DFT results

[DFT (r2SCAN)] monoclinic SrCu2F6 (space group C2/m, #12): mean distance between the copper site and the 6 closest atoms = 2.079 Å
[DFT (r2SCAN)] monoclinic MgCuMo2O8 (space group P2, #3): mean distance between the copper site and the 6 closest atoms = 2.073 Å